Calculated properties

| compound | system | method | remark | F 1s CEBE (vs. vacuum, calibrated to one measured line) [eV] |
|---|---|---|---|---|
| ZrO2(-111) (monoclinic, fluorinated, F coverage 18.0 nm⁻²) | surface F atom (bonded to Zr; level with the surface's top heavy atom; one of 3 alike) | PBEsol ΔSCF on r²SCAN+rVV10 geometries | its lab check passed, but had no case like this; the surface is metastable, as it has a lower form | 690.83 |